Formula, Space group, System, Theory, Remark, Formation energy [eV]
Ag3Zn, Pm-3m, "neutral Zn vacancy, 32-atom cell, Ag-rich", PBEsol, -, 0.85
M'-TaYO4, -, "neutral Y vacancy defect, supercell size: 24 atoms, reference: pure elements", PBE, -, 14.20
WSSe, -, "neutral S vacancy defect in a sheet, supercell size: 36 atoms, reference: pure elements", PET-OMat-S (machine-learned potential), -, 3.24
AlAgLi2, F-43m, "neutral Li vacancy defect (next to 4 Ag and 4 Li), supercell size: 32 atoms, reference: pure elements", LDA, doubtful: it includes the strain energy of another functional's geometry, 1.60
Zn3S2Se, Cm, "neutral S vacancy defect (site 4 of 4), supercell size: 36 atoms, reference: pure elements", r2SCAN, doubtful: it includes the strain energy of another functional's geometry, 4.04
SnZnN2, P-6m2, "neutral N vacancy defect (next to 2 Sn and 3 Zn), supercell size: 32 atoms, reference: pure elements", PBEsol, -, 0.44
TaNbCN, P63mc, "neutral Nb vacancy, under -0.8% of biaxial strain in the (0001) plane, 32-atom cell, from the pure elements", PBE, doubtful: it includes the strain energy of another functional's geometry, 2.19
Al3In3P2Sb4, P3m1, "neutral P vacancy defect (site 2 of 2), supercell size: 36 atoms, reference: pure elements", PBEsol+D3(BJ), doubtful, 2.29
WTaS4, P-6m2, "neutral S vacancy defect (next to 3 Ta), supercell size: 24 atoms, reference: pure elements", PBE+D3(BJ), -, 3.18
Al3Ga2InN6, P3m1, "neutral Al vacancy defect (site 3 of 3), supercell size: 36 atoms, reference: pure elements", PET-OMat-S (machine-learned potential), -, 8.67
ordered KTa0.5Nb0.5O3, P4/mmm, "neutral interstitial H atom, supercell size: 30 atoms, reference: pure elements", PBEsol, doubtful: it includes the strain energy of another functional's geometry, 0.31
ordered InAs0.5Sb0.5, R3m, "neutral As-on-Sb antisite defect (site 2 of 2), supercell size: 32 atoms, reference: pure elements", PBE, doubtful: it includes the strain energy of another functional's geometry, -0.41